Computed values

OFR2 run on Al5 As4 B2 Bi3 in R3m finished: N(E) within ~0.4 eV of EF = 0.120 states/eV per atom